We ran r²SCAN+rVV10 on the band of the O-H stretch of weakly hydrogen-bonded OH bonded to Si (one mode per cell) at the reacting site before the step Ge-O-H* + Hf(NMe2)4 → Ge-O-Hf(NMe2)3* + HNMe2 (earlier: GeCl4 binds at O-H and loses Cl as HCl, then H2O replaces the grafted group's Cl with OH, releasing HCl (three times)) on (101)-oriented alpha-cristobalite SiO2 with 4.9 Q3 Si-OH surface sites per nm² (cell area 1.6 nm²) (remark: such values missed their lab check in r2SCAN+rVV10; rough for a hydrogen-bonded group) and found that its anharmonic wavenumber (Morse estimate) is 3561 cm-1.